Computed values

formula; theory; remark; result
one CO molecule on free-standing monolayer h-BN with a four-atom hole (one N and its three neighbours) whose 6 rim atoms are replaced by O; r2SCAN+rVV10; r2SCAN+rVV10 missed its lab check on the few such cases measured; "saddle-point energy for passage through the sheet, referenced to the gas phase 0.57 eV; physisorption energy (negative if bound) -0.170 eV; penetration barrier relative to the physisorption minimum 0.74 eV"
single NH3 molecule on freestanding graphene with a pore formed by removing one six-carbon ring and capping each of the 6 edge atoms with one H; RPBE-D3(0) on r2SCAN+rVV10 geometries; "r2SCAN+rVV10 missed its lab check on the few such cases measured; partly strain, at r2SCAN+rVV10's lattice constant"; "saddle-point energy for passage through the sheet, referenced to the gas phase 1.61 eV; penetration barrier relative to the physisorption minimum 1.98 eV"